InGaZnO$_4$ in the amorphous phase, Zn atom (bonded to 4 O; 3.23 Å from the defect) at interstitial H (charge -1; as H on metal; nearest metals Ga at 1.7 Å, Zn at 1.7 Å, Zn at 2.8 Å, Ga at 3.1 Å and Zn at 3.2 Å)
functional: LAK on r²SCAN geometries
remark: such values missed their lab check; a learned potential made the glass; usually not the lowest form at this charge
zinc-67 quadrupolar coupling C_Q: -17.0 MHz